Computed values

When LiCuCl2 (space group P4/mmm) is calculated with GGA-PBEsol, the heat of formation is -0.78 eV per atom.

We ran GGA-PBE on Pd2Ge (space group P63/mmc) and found that its V/N is 15.3 A^3/atom.